Computed values

We ran r2SCAN ΔSCF on r2SCAN+rVV10 geometries on a C atom (in C3H7Cl2Si; bonded to 2 H and 2 C) of the adsorbed product of the step O-H* + Si(nPr)Cl3 → O-Si(nPr)Cl2* + HCl on OH-terminated α-cristobalite SiO2(101) bearing 4.9 single Si–OH groups per square nanometer (coverage 0.61 per nm²) (remark: not checked against measurements; the product may have lower forms) and found that its core-level C 1s binding-energy shift (relative to C bonded to 2 H and 2 C in gaseous Si(nPr)Cl3) is -0.60 eV, its initial-state part of the C 1s shift (relative to C bonded to 2 H and 2 C in gaseous Si(nPr)Cl3) is 0.10 eV and its final-state (screening) part of the C 1s shift (relative to C bonded to 2 H and 2 C in gaseous Si(nPr)Cl3) is -0.70 eV.